Calculated properties

We ran DFT-r2SCAN on Mn$_{2}$Co in Pnma, #62 and found that its resistivity × MFP, worst axis is 25.0 ×10⁻¹⁶ Ω m².
When Li2Ni3O6 in P-1 is calculated with DFT-HSE06, the theoretical minimum vertical gap between the valence and conduction bands is 2.08 eV.